Crystal & Symmetry & Theory & Result \\
\hline
V2TaIr9 & P4/mmm & SevenNet-0 (machine-learned potential) & C$_{44}$ 88.45 GPa; Poisson's ratio (Voigt–Reuss–Hill average) 0.385; longitudinal sound velocity v$_{l}$ (polycrystalline) 4.586 km/s; polycrystalline shear wave velocity 1.981 km/s; θ$_{D}$ from the mean sound velocity 273.0 K \\
CaAg$_{2}$Ge & Fm-3m & DFT-HSE06 & C$_{44}$ 19.68 GPa; Poisson's ratio (Voigt–Reuss–Hill average) 0.449 \\
Si$_{5}$Ge$_{6}$C & P3m1 & PET-OMAD-S (machine-learned potential) & C$_{44}$ 41.73 GPa; Poisson's ratio (Voigt–Reuss–Hill average) 0.263; empirical Vickers hardness estimate 7.023 GPa; longitudinal sound velocity v$_{l}$ (polycrystalline) 5.915 km/s; polycrystalline shear wave velocity 3.355 km/s; θ$_{D}$ from the mean sound velocity 411.2 K \\
ScSbLa$_{2}$O$_{6}$ & R3 & MACE-MPA-0 (machine-learned potential) & C$_{44}$ 9.48 GPa; Poisson's ratio (Voigt–Reuss–Hill average) 0.393; longitudinal sound velocity v$_{l}$ (polycrystalline) 4.367 km/s; polycrystalline shear wave velocity 1.834 km/s; θ$_{D}$ from the mean sound velocity 249.1 K \\
Sn$_{4}$InPd$_{2}$Au & P-3m1 & MACE-MPA-0 (machine-learned potential) & C$_{44}$ 21.18 GPa; Poisson's ratio (Voigt–Reuss–Hill average) 0.379; longitudinal sound velocity v$_{l}$ (polycrystalline) 3.211 km/s; polycrystalline shear wave velocity 1.419 km/s; θ$_{D}$ from the mean sound velocity 166.8 K \\
Pb4SnSe3Te2 & R-3m & PET-OMat-S (machine-learned potential) & C$_{44}$ 35.03 GPa; Poisson's ratio (Voigt–Reuss–Hill average) 0.285; longitudinal sound velocity v$_{l}$ (polycrystalline) 3.115 km/s; polycrystalline shear wave velocity 1.709 km/s; θ$_{D}$ from the mean sound velocity 179.3 K \\
Al$_{3}$GaP$_{3}$As & P3m1 & MACE-MPA-0 (machine-learned potential) & C$_{44}$ 34.47 GPa; Poisson's ratio (Voigt–Reuss–Hill average) 0.301; empirical Vickers hardness estimate 6.062 GPa; longitudinal sound velocity v$_{l}$ (polycrystalline) 6.763 km/s; polycrystalline shear wave velocity 3.611 km/s; θ$_{D}$ from the mean sound velocity 432.1 K \\
GaCdCo$_{2}$Ir$_{2}$Ti$_{2}$ & P-4m2 & PET-OMat-S (machine-learned potential) & C$_{44}$ 98.59 GPa; Poisson's ratio (Voigt–Reuss–Hill average) 0.368; longitudinal sound velocity v$_{l}$ (polycrystalline) 4.803 km/s; polycrystalline shear wave velocity 2.194 km/s; θ$_{D}$ from the mean sound velocity 303.3 K \\